Zn-site-doped ZnO (P63mc, [P]/([P]+[Zn]) = 2.78%, N_P = 1.2×10²¹ cm⁻³), periodic array of neutral dopants, undoped r2SCAN lattice, site symmetry m, no SOC by r²SCAN (remark: not checked against measurements; another form is close in energy, and other methods may prefer it) => dopant scattering strength for electrons 1.05 eV from the band edge at scattering vector 0.60 Å⁻¹, as rms matrix element times cell volume 140 eV Å³
W-doped InGaZnO4 (R3m, 6.25% of Zn sites, 7.7×10²⁰ cm⁻³), Ga and Zn on distinct layers, neutral supercell dopants, host r2SCAN lattice constants, 3m site symmetry, SOC neglected by TASK on r2SCAN geometries (remark: not checked against measurements) => dopant scattering strength for electrons 1.09 eV from the band edge at scattering vector 0.60 Å⁻¹, as rms matrix element times cell volume 30 eV Å³
Zn2SnO4 (P4122) with 3.12% of the Zn atoms replaced by Sb (7.7×10²⁰ cm⁻³), ordered array of neutral impurities, 4 nearest-neighbor O, pure host's r2SCAN lattice, local symmetry 2, spin-orbit coupling neglected by TASK on r2SCAN geometries (remark: not checked against measurements) => dopant scattering strength for electrons 1.11 eV from the band edge at scattering vector 0.63 Å⁻¹, as rms matrix element times cell volume 180 eV Å³
MgZnO2 (Pmc21) with 6.25% of the Mg sites occupied by Zr (1.3×10²¹ cm⁻³), ordered alloy, periodically repeated neutral dopants, lattice constants fixed at the undoped r2SCAN values, no SOC by TASK on r2SCAN geometries (remark: not checked against measurements) => dopant scattering strength for electrons 1.26 eV from the band edge at scattering vector 0.74 Å⁻¹, as rms matrix element times cell volume 57 eV Å³